Formula; Space group; Case; Theory; Remark; Result
PbWS2Se2; P2/m; on the lattice of SnWS2Se2; rev-vdW-DF2; -; near-Fermi-level density of states (DOS, window half-width ≈ 0.2 eV) 0.357 states/eV per atom
Co₂AsI; -; two-dimensional (2D) nanosheet; DFT (PBEsol); doubtful; near-Fermi-level density of states (DOS, window half-width ≈ 0.2 eV) 0.941 states/eV per atom
SnSi3Ge4; P3m1; -; SCAN; -; near-Fermi-level density of states (DOS, window half-width ≈ 0.2 eV) 0.059 states/eV per atom
NbTa; Cmmm; -; DFT (r2SCAN); -; "near-Fermi-level density of states (DOS, window half-width ≈ 0.2 eV) 1.304 states/eV per atom; average band velocity magnitude at E_F 5.697 10⁵ m/s"